Computed values

Within GFN1-xTB (tight binding), trigonal MoW3S2Se6 [P3m1] (-0.8% biaxial strain in the (0001) plane) is found to have a hole eff. mass (directional harmonic avg.) of 1.053 mₑ, an energy relative to the unstrained structure of 1.474 meV/atom and a mean biaxial stress (tension positive) of -1.623 GPa.

rutile NiF2 [P42/mnm] was studied in DFT (PBEsol) (remark: doubtful), where its hole eff. mass (directional harmonic avg.) equals 6.527 mₑ.

Within rVV10, alpha-BeCl2 (+1% biaxial strain in the (100) plane) is found to have a hole eff. mass (directional harmonic avg.) of 2.793 mₑ, an energy relative to the unstrained structure of 0.630 meV/atom and a mean biaxial stress (tension positive) of 0.462 GPa.

orthorhombic Al2GaAs3 [Imm2] (+1% biaxial strain in the (001) plane) was studied in rev-vdW-DF2, where its hole eff. mass (directional harmonic avg.) equals 0.176 mₑ.

Within DFT (PBE), Ga2Al2PAs3 [Cm] is found to have a hole eff. mass (directional harmonic avg.) of 0.185 mₑ.

trigonal ZnMg2O3 [P-3m1] (+2% biaxial strain in the (0001) plane) was studied in DFT (PBEsol) (remark: doubtful), where its hole eff. mass (directional harmonic avg.) equals 2.847 mₑ.

tetragonal PbZrBa2O6 [P4/mmm] was studied in DFT (PBE) (remark: doubtful), where its hole eff. mass (directional harmonic avg.) equals 1.206 mₑ.

Within DFT-LDA, trigonal InSc2N3 [P-3m1] (-2% uniaxial strain along [0001]) (remark: doubtful) is found to have a hole eff. mass (directional harmonic avg.) of 0.569 mₑ.

Within DFT (r2SCAN), SrPbTi2O6 [I4mm] is found to have a hole eff. mass (directional harmonic avg.) of 0.993 mₑ.

Within GFN1-xTB (tight binding), hexagonal TiO2 [P6422] (-1% biaxial strain in the (0001) plane) is found to have a hole eff. mass (directional harmonic avg.) of 2.630 mₑ, an energy relative to the unstrained structure of 0.630 meV/atom and a mean biaxial stress (tension positive) of -0.592 GPa. As measured, unstrained TiO2 (anatase, I41/amd) has a hole mass of 0.8 m_e (298 K).

Within DFT (PBE), rhombohedral InBPSb [R3m] is found to have a hole eff. mass (directional harmonic avg.) of 0.129 mₑ, a G_VRH of 44.37 GPa, an isotropic Young's modulus in the Voigt–Reuss–Hill (VRH) scheme of 109.6 GPa, an elastic stiffness c11 of 130.8 GPa and an elastic stiffness c12 of 35.24 GPa.

Within DFT-LDA, hexagonal ZrSiC2 [P63mc] is found to have a hole eff. mass (directional harmonic avg.) of 0.185 mₑ.